DFT results

[TASK] interface-adjacent O vacancy in the SiO2/4H-SiC(1-100) heterostructure, d = 3.2 Å from interface 2 into a-SiO2, local coordination 2 × Si (remark: one site in one model; a metastable level in HSE06; not converged with the cell's size; the same calculation in HSE06 missed its lab check): transition level above valence band of 4H-SiC (+2/+1) = 0.15 eV